DFT results

| Formula | Symmetry | Method | Shear elastic modulus [GPa] | Young modulus [GPa] |
|---|---|---|---|---|
| La$_{2}$OSeF$_{2}$ | P6$_{3}$/m | r2SCAN meta-GGA | 41 | 105 |